First-principles data

organosilicate glass (SiCOH) with one methyl group to three Si (modelled as Si30C10O55H30), reaction Si-O + H2S → Si-SH + H-O of one molecule with one Si-O bond, at one 1.62 Å bond picked as typical, with the attacked Si bonded to 4 O, and the leaving O to 2 Si at an angle of 137° to the bond | transition-state theory on r2SCAN+rVV10 (remark: not checked against measurements; the glass is a bond-switching model; rough, as the saddle's unstable mode wasn't resolved; the attacked bond doesn't fully break; no tunnelling or back reaction) | log10 of the frequency factor in s⁻¹ at 25 °C, zero-point term included 12.4 | log10(k/s⁻¹) at 400 °C, with the molecule already next to the bond -2.4 | base-10 logarithm of the per-bond reaction rate in s⁻¹ under equilibrium with the gas phase (p = 1 bar, T = 400 °C) -9.7 | log10 of the frequency factor in s⁻¹ at 400 °C, zero-point term included 12.0 | log10(k/s⁻¹) at 900 °C, with the molecule already next to the bond 3.6 | base-10 logarithm of the per-bond reaction rate in s⁻¹ under equilibrium with the gas phase (p = 1 bar, T = 900 °C) -3.4
non-crystalline TeO2, reaction Te-O + NH3 → Te-NH2 + H-O of one molecule with one Te-O bond, for one 1.95 Å Te–O bond chosen for its low-energy transition state, attacked Te coordinated by 4 O, leaving O by 2 Te, Te–O–Te angle 134° | transition-state theory on r2SCAN+rVV10 (remark: not checked against measurements; a learned potential made the glass; leaves out any barrier to the bond's final parting; no tunnelling or back reaction) | log10 of the frequency factor in s⁻¹ at 25 °C, zero-point term included 15.3 | log10(k/s⁻¹) at 400 °C, with the molecule already next to the bond 9.9 | base-10 logarithm of the per-bond reaction rate in s⁻¹ under equilibrium with the gas phase (p = 1 bar, T = 400 °C) 0.4 | log10 of the frequency factor in s⁻¹ at 400 °C, zero-point term included 14.2 | log10(k/s⁻¹) at 900 °C, with the molecule already next to the bond 11.4 | base-10 logarithm of the per-bond reaction rate in s⁻¹ under equilibrium with the gas phase (p = 1 bar, T = 900 °C) 2.5
non-crystalline GeS2, reaction Ge-S + HCl → Ge-Cl + H-S of one molecule with one Ge-S bond, for one 2.34 Å Ge–S bond chosen for its low-energy transition state, attacked Ge coordinated by 2 S, leaving S by 2 Ge, Ge–S–Ge angle 83° | transition-state theory on r2SCAN+rVV10 (remark: not checked against measurements; a learned potential made the glass; no tunnelling or back reaction) | log10 of the frequency factor in s⁻¹ at 900 °C, zero-point term included 12.8
non-crystalline Y2Si2O7, reaction Si-O + NH3 → Si-NH2 + H-O of one molecule with one Si-O bond, at one 1.65 Å bond selected for low product energy, attacked Si coordinated by 4 O, leaving O by 1 Si and 2 Y, its other bonds at 92° and 122° to the breaking bond | transition-state theory on r2SCAN+rVV10 (remark: not checked against measurements; a learned potential made the glass; other bonds change too; includes the molecule's move from another atom, where it may react more easily; rough, as the saddle's unstable mode wasn't resolved; no tunnelling or back reaction) | log10 of the frequency factor in s⁻¹ at 25 °C, zero-point term included 13.9 | log10 of the frequency factor in s⁻¹ at 400 °C, zero-point term included 13.3 | log10 of the frequency factor in s⁻¹ at 900 °C, zero-point term included 13.0